formula & space group & system & theory & remark & result \\
\hline
aqueous reaction HF + SiF3(C(SiH3)3) → SiF4 + SiH3(CH(SiH3)2) & - & undissociated molecules at 1 mol/L in pure water, no explicit solvent & ωB97M-V/C-PCM//B3LYP-D4 & checked against only a few measurements & ΔG_rxn at 25 °C -95.2 kJ mol⁻¹ \\
amorphous In-Ga-Zn-O (In:Ga:Zn = 3:2:1) & - & Ga atom (bonded to 4 O; 2.70 Å from the defect) at interstitial H (charge -1; as a hydroxyl; nearest metals Ga at 2.3 Å, Ga at 2.6 Å, Zn at 2.6 Å, Ga at 2.7 Å and In at 2.9 Å) & DFT (r2SCAN) & not checked against measurements; a learned potential made the glass; it may ionize in a larger cell; metals trap two of the electrons, and in HSE06 such forms are almost never as stable as charge +1; without the cell's charged background, about 0.2 eV higher per unit of positive charge; with the core hole its sign may differ & initial-state Ga 1s core-level shift (CLS) from the mean Ga binding energy in the defect-free film 0.27 eV; initial-state ΔBE(Ga 1s) vs. the same atom without the defect 0.05 eV \\
GeSi3 & P-4m2 & interstitial P, an ordered alloy, with the pure elements as reservoirs & hybrid DFT (HSE06) & a lower state may be missing; not checked against measurements & thermodynamically stable charge state at E_F = E_VBM + E_g/2 1 e \\
protonolysis reaction ZrCl4 + (CH3)2NNH2 → Zr(CH3N(CH3)NH)Cl3 + HCl in the gas phase & - & - & transition-state theory with Eckart tunneling on ωB97M-V//ωB97X-D3(BJ) & this method missed its lab check on rates & log10 k_HPL at 100 °C (k in cm³/molecule/s) -16.2; log10 k_HPL at 200 °C (k in cm³/molecule/s) -15.9; log10 k_HPL at 300 °C (k in cm³/molecule/s) -15.7; log10 k_HPL at 400 °C (k in cm³/molecule/s) -15.5 \\
Ga2O3 in the amorphous state & - & Ga atom (bonded to 4 O; 3.95 Å from the defect) at interstitial H (charge -1; as a hydroxyl; nearest metals Ga at 2.4 Å, Ga at 2.4 Å, Ga at 2.5 Å, Ga at 3.0 Å and Ga at 3.2 Å) & DFT (r2SCAN) & such values missed their lab check; a learned potential made the glass; metals trap two of the electrons & nuclear quadrupole coupling constant C_Q of ⁷¹Ga 20.5 MHz; η (EFG) 0.39 \\
adlayer of dmap on Al-terminated Ni2Al3(10-11) & - & 1.93 nm² cell, dmap: 1-dimethylamino-2-propoxide & rev-vdW-DF2 & a forced packing, past saturation & work function Φ at 4.7 nm⁻² 2.93 eV; mean Bader charge per adsorbate at 4.7 per nm² -0.90 e \\
AlN(0001) surface with three F atoms per four surface Al atoms & - & surface Al atom (bonded to 3 N and F; 1.8 Å below the adsorbate-free surface's top heavy atom) beside intact adsorbed TiCl4, coverage 1.00 per nm² & PBEsol ΔSCF on r2SCAN+rVV10 geometries & its lab check passed, but had no case like this; the slab has an unscreened polarization field; the slab's own field lowers the top's lines by roughly 0.55 eV against the substrate's; a bond of the surface opens & Al 2p3/2 binding energy shift relative to the substrate peak 0.82 eV \\
W & Pm-3n & migration of the S interstitial, under 1 bar of S2, as if the solution stayed dilute and no compound formed & PBEsol + harmonic transition-state theory on rescaled r2SCAN geometries and vibrations & not checked against measurements & base-10 logarithm of the permeability in atoms per meter per second at 100 °C -32.3; base-10 logarithm of the permeability in atoms per meter per second at 400 °C -10.1; base-10 logarithm of the permeability in atoms per meter per second at 800 °C 0.2 \\
silicon (100) (clean p(2×2) buckled-dimer starting surface, added fluorine coverage 13.5 nm⁻²) & - & one impact of a neutral 50 eV Ar atom, incident at 55° from the normal, on a line that passes 1.98 Å from F 1.0 Å above the top and 0.81 Å from F 0.9 Å above the top, slab at 0 K, at the moment of the greatest force on the projectile & r2SCAN molecular dynamics & the slab is thin for this impact; one trajectory, not a mean & depth of the projectile relative to the highest host atom (positive below, negative above) -1.61 Å \\
α-cristobalite SiO2(101) with a single-silanol surface concentration of 4.9 × 10¹⁴ cm⁻² & - & reaction O-InMe2* + H → O-InMe* + CH4 (ligand's removal by a hydrogen atom; following O-H* + InMe3 → O-InMe2* + CH4; the grafted In is bonded to one O and one OH of the surface), 1.63 nm² cell & rev-vdW-DF2//r2SCAN+rVV10 & not checked against measurements; a lower path may exist & energy of the activated complex with the isolated reactants taken as zero -0.28 eV; activation barrier for the reverse reaction, starting from the adsorbed products 1.87 eV; overall ΔE‡ including the desorption step (greatest rise from any state to any that follows it) 0.16 eV \\
c-BP & - & Cr_{B} center, charge -1 & r2SCAN + T-matrix & not checked against measurements & lowest resonance frequency in phonon scattering from the phase shifts, including broad resonances 5.5 THz \\
rutile TiO2 & P42/mnm & Ir on Ti's site, charge +3, spin 1, about D2h symmetry, nucleus: Ir with 6 O at 1.88 to 1.89 Å, part of the defect and with the most spin & PBEsol on HSE06 geometries & transition-metal guests' couplings missed their lab check; the ground state is unsure; the orbital term is left out, and may be large; the isotropic part lacks core polarization & anisotropic ¹⁹³Ir hyperfine constant b (A∥ = a + 2b) 8.11 MHz \\
Ni(tmeda)Cl adsorbed on Al-terminated NiAl(100) & - & tmeda: tetramethylethylenediamine & rev-vdW-DF2 & - & shortest interfacial Ni–Al bond, adsorbate Ni to surface Al 2.33 Å; nearest-neighbour distance from adsorbate Ni to surface Ni 2.74 Å; shortest interfacial N–Al bond, adsorbate N to surface Al 2.23 Å; shortest interfacial Cl–Al bond, adsorbate Cl to surface Al 2.27 Å; internal Ni-N bond length of the adsorbate 2.10 Å; maximum C-N bond length within the adsorbate 1.50 Å \\
lanthanum on hafnium's site in a stack of monoclinic HfO2(010) sandwiched between TiN(001) electrodes with 3.7 more oxygen atoms per nm² & - & 8.4 Å from the electrode's outer plane at interface 1, in the monoclinic HfO2, at a site bonded to 7 O, 9.4×10¹³ per cm² & DFT (r2SCAN) & one site in one model; not checked against measurements & defect formation energy at the Fermi energy of the electrode relative to double-hcp lanthanum and hcp hafnium 1.61 eV \\
S adsorbed on clean Rh(100), coverage 7.0 nm⁻² & - & 1.15 nm² cell & r2SCAN+rVV10 & its electronic state is in doubt; r2SCAN+rVV10's magnetism here may be an artefact & mean net atomic charge (Bader) before modification, surface Rh that gains 2 added S neighbors -0.04 e; post-modification mean Bader charge of surface Rh bound to 2 added S 0.15 e; mean interatomic distance, prior to modification, along the Rh–Rh back bonds that stay intact, for surface Rh binding 2 added S 2.650 Å; average backbond length to Rh after the modification for surface Rh bound to 2 of the added S (intact backbonds only) 2.693 Å \\
zinc sulfide ZnS & F-43m & Li substituting for Zn at the Zn core of a 30° Shockley partial, Burgers vector 1/6⟨112⟩, line along ⟨110⟩, glide plane (111), core structure: glide set, unreconstructed, one defect per 15.2 Å of line & DFT (r2SCAN) & - & nearest-neighbour distance of Li in the bulk, charge state -1 2.36 Å; q_Löwdin(Li), bulk, defect charge -1 0.61 e \\
Ti(0001) (clean surface) & - & surface Ti atom (bonded to 9 Ti, and to 2 Cl and W of the adsorbate; 0.3 Å above the adsorbate-free surface's top heavy atom; one of 2 alike) beside the adsorbed product of the step WCl5 → WCl4* + Cl*, coverage 0.84 per nm² & RPBE ΔSCF on r2SCAN+rVV10 geometries & its lab check passed, but had no case like this; the product may have lower forms & Ti 2p3/2 core-level binding energy relative to E_F (calibrated against one experimental peak) 453.85 eV; Ti 2p3/2 binding energy shift relative to the substrate peak 0.11 eV \\
F adsorbed on clean Pd(111), coverage 22.9 nm⁻² & - & 0.79 nm² cell & r2SCAN+rVV10 & a rebuilt layer, which a real surface needn't reach; from a provisional projection; r2SCAN+rVV10's magnetism here may be an artefact & avg. ICOHP(Pd–Pd) of intact backbonds before modification (lifted surface Pd bound to 4 added F) -0.96 eV; ICOHP_avg of the unbroken back bonds to Pd following modification (raised surface Pd bearing 4 added F) -0.71 eV \\
amorphous In-Ga-Zn-O (In:Ga:Zn = 1:2:1) & - & Zn atom (bonded to 5 O; 3.38 Å from the defect) at an O vacancy (charge +2; the missing O was bonded to 1 In, 2 Ga and 1 Zn; nearest metals In at 2.2 Å, Ga at 2.3 Å, Ga at 2.3 Å, Zn at 2.4 Å and Ga at 3.2 Å) & LAK on r2SCAN geometries & such values missed their lab check; a learned potential made the glass; includes a lasting rearrangement of the glass & ⁶⁷Zn quadrupole coupling constant (C_Q) -7.7 MHz \\
amorphous In-Ga-Zn oxide (In:Ga:Zn = 2:3:1) & - & Zn atom (bonded to 4 O at 1.85 to 2.13 Å), defect-free, quenched sample 8 & r2SCAN with semicore states & such values missed their lab check; a learned potential made the glass & ⁶⁷Zn quadrupole coupling constant (C_Q) -34.0 MHz \\
Zn(C2H5)2 adsorbed on Mo(110) precovered with 2.3 (Cp) per nm² & - & 1.75 nm² cell & optB88-vdW//rev-vdW-DF2 & the same calculation in rev-vdW-DF2 missed its lab check on clean surfaces; an adsorbed state may be short-lived; it may split as it lands; the clean surface's cell may differ in width & ΔE_ads relative to the clean surface (positive = weaker adsorption) 0.10 eV \\
acetylacetone (enol) adsorbed on fluorinated α-Al2O3(1-102), with 8.2 terminal F and 8.2 bridging F per nm² & - & coverage 0.82 per nm², intact & r2SCAN+rVV10 & not checked against measurements; the surface is metastable, as it has a lower form; a bond of the surface opens & adsorption energy, defined as E(adsorbate/surface) − E(surface) − E(free adsorbate) -2.72 eV \\
SiMe3(NMe2) adsorbed on Cu(100), with half a layer of Cl in fourfold hollows (c(2×2)) & - & coverage 0.99 per nm², intact & r2SCAN+rVV10 & - & closest nonbonded contact between adsorbate N and surface Cl 3.15 Å \\
In2O3 in the amorphous state & - & In atom (bonded to 6 O at 2.09 to 2.37 Å), defect-free, quenched sample 5 & r2SCAN with semicore states & such values missed their lab check, which had only other elements; a learned potential made the glass & ¹¹⁵In quadrupole coupling C_Q (eQV_zz/h) 189 MHz \\